Calculated properties

Kwant, on bands from HSE06 with spin-orbit coupling predicts that Rb5CuO2S (P4/mmm) (remark: or more) has a tunneling resistance-area product (RA) at zero bias of 5 log₁₀ of Ω cm².
Kwant, on bands from HSE06 with spin-orbit coupling gives ilmenite-type MgGeO3 (R-3, No. 148) (remark: or more, for an indirect gap, without phonons) a tunneling resistance-area product (RA) at zero bias of 5 log₁₀ of Ω cm².